* cubic diamond (carbon), +0.5% (111) biaxial strain: PBE theoretical smallest direct gap 5.498 eV [observed: unstrained C (diamond, Fd-3m): smallest direct gap = 7.4 eV (298 K)]
* cubic Cs2FeCdC6N6 (Fm-3m), -2.4% (001) biaxial strain: PBE energy relative to the unstrained cell 8.133 meV/atom, mean in-plane stress, positive in tension -2.885 GPa
* monoclinic Cd5HgS3Se3 (Cm), +1% (001) biaxial strain: PBEsol volume 27 Å³ per atom
* Pb2GeSi5 (Cm): r2SCAN shortest distance from Si to its first shell of neighbours 2.413 Å, longest distance from Si to its first shell of neighbours 2.618 Å
* Ag2CuSn (Pmn21), at 10 GPa: PBEsol theoretical band gap 0.0 eV
* orthorhombic TiV2NbO8 (Pmmm): PBEsol net magnetic moment 0.2 μB per atom
* orthorhombic HfNiGe2 (Pmn21), +1.2% uniaxial strain parallel to [001]: PBEsol volume 16 Å³ per atom
* monoclinic CdZn3O4 (Pm): PBE formation energy -1.3 eV per atom
* monoclinic VBrCl (Cm), -0.5% uniaxial strain parallel to [100]: optB88-vdW net magnetic moment 0.0 μB per atom
* ThCr2Si2-type BaCo2As2: LDA (remark: doubtful) volume 18 Å³ per atom
* trigonal Hg3S2Se (P3m1): PBE lowest optical phonon at the zone centre (negative if imaginary) 20.52 cm⁻¹
* InGaS2 (R3m): PBE+D3(BJ) (remark: without LO-TO splitting) highest zone-center phonon frequency 323 cm⁻¹
* CsCl-type FeCo: PET-OMat-S (machine-learned potential) (remark: without LO-TO splitting) highest zone-center phonon frequency 240 cm⁻¹
* monoclinic Fe2Pt2PdNi (Cm), +3.6% uniaxial strain parallel to [100]: PET-OMat-S (machine-learned potential) volume 14 Å³ per atom
* monoclinic Li2ScAsS4 (C2/m): MACE-MPA-0 (machine-learned potential) bulk modulus 58 GPa
* monoclinic Pb3Ta2O8 (C2): PBEsol volume 15 Å³ per atom
* SnSTe, two-dimensional structure: HSE06 theoretical band gap 0.0 eV
* MoReSe4, two-dimensional structure, biaxial in-plane strain ε = +0.75%: PBEsol density of states within about 0.2 eV of the Fermi level 0.447 states/eV per atom, energy relative to the unstrained cell 1.237 meV/atom, mean in-plane stress, positive in tension 0.829 N/m
* ScBN2 (Cm), +0.8% biaxial strain in the (100) plane: MACE-MPA-0 (machine-learned potential) volume 10 Å³ per atom
* trigonal In4Se3S (P3m1): PBE+D3 volume 29 Å³ per atom
* hexagonal elemental tin (P63/mmc): GFN1-xTB (tight binding) elastic constant C44 17.29 GPa, Poisson's ratio (Hill average) 0.352, Vickers hardness (empirical estimate) 2.882 GPa, longitudinal speed of sound in a polycrystal 3.825 km/s, transverse speed of sound in a polycrystal 1.827 km/s, elastic Debye temperature 188.0 K [observed: Sn (I41/amd): Poisson's ratio = 0.33 (293 K, annealed), transverse speed of sound = 1.7 km/s (approximate); Sn (bct, I41/amd): Vickers hardness = 0.049 GPa (annealed); Sn (phase not stated): longitudinal speed of sound = 3.32 km/s (plate (bulk) velocity); Sn (white, I41/amd): Debye temperature = 199 K (calorimetric, low-temperature limit)]
* orthorhombic Pt4Co2Ge3 (Amm2): optB88-vdW density of states within about 0.2 eV of the Fermi level 0.704 states/eV per atom, spin polarisation near the Fermi level -39.38 %, largest spin moment on one atom 0.694 μB
* orthorhombic SrCa2Pd3O6 (Cmmm): PBE volume 14 Å³ per atom
* In4PAs3 (Pmm2), +2.4% biaxial strain in the (001) plane: PET-MAD-S 1.6 (machine-learned potential) energy relative to the unstrained cell 6.706 meV/atom, mean in-plane stress, positive in tension 1.622 GPa